At the DFT (LDA) level, MnCdTe2 in Cm, No. 8 shows a directionally averaged hole effective mass (harmonic mean) of 0.493 mₑ and a maximum atom-resolved spin moment of 4.050 μ_B.

At the DFT (LDA) level, BaSnZrNbO6 in P4mm shows a volume of 13.6 Å³/atom.

According to DFT (PBEsol), KLiTaNbO6 in R3 has a crystallographic density Dx of 5.501 g/cm^3, a ⟨dNN⟩ of 1.996 angstrom, a unit cell dimension a of 5.582 angstrom, a unit-cell edge length c of 13.96 angstrom and a mean bond length between the K site and its 6 nearest neighbours of 2.756 angstrom.

According to LAK, rhenium ditelluride in P-3m1, No. 164 has an average DOS within approximately ±0.2 eV of the Fermi level of 0.599 states/eV per atom, an average vF of 4.722 10⁵ m/s, a spin polarization near the Fermi level of -14.71 % and a maximum atom-resolved spin moment of 2.346 μ_B.

According to PET-MAD-S 1.6 (machine-learned potential), Ga2InScO6 in P-3m1, No. 164 (+1% biaxial strain in the (0001) plane) has a volume of 11.4 Å³/atom.

According to DFT (LDA), α-manganese telluride (-3% biaxial strain in the (0001) plane, other dimensions held) (remark: doubtful) has an average DOS within approximately ±0.2 eV of the Fermi level of 0.324 states/eV per atom.

At the DFT (PBEsol) level, RuCoNi2Si8 in P4mm (-1.5% biaxial strain in the (100) plane) shows an average DOS within approximately ±0.4 eV of the Fermi level of 0.282 states/eV per atom, a strain energy of 5.931 meV per atom and an average in-plane stress (tensile positive) of -4.688 GPa.

At the DFT (PBEsol) level, iron germanium sulfide in Fd-3m, No. 227 (+1.6% biaxial strain in the (001) plane) shows a volume of 16.2 Å³/atom.